DFT results

Compound, Space group, Case, Functional, Remark, DOS within ~0.2 eV of EF [states/eV per atom], Mean magnitude of the group velocity on the Fermi surface [10⁵ m/s], Spin polarization near the Fermi level [%], Maximum atom-resolved spin moment [Bohr magnetons], Total energy per atom referenced to zero strain [meV per atom], ⟨σ∥⟩ (tension positive) [GPa], observed
MnPd, #123, under biaxial strain of +3% in the (001) plane, GGA-PBEsol, not the ground state, 0.539, 5.454, -45.24, 3.965, 1.033, -0.233, "unstrained MnPd (CuAuI type, P4/mmm): ordered moment = 4.4 μB (for Mn, 298 K, neutron diffraction)"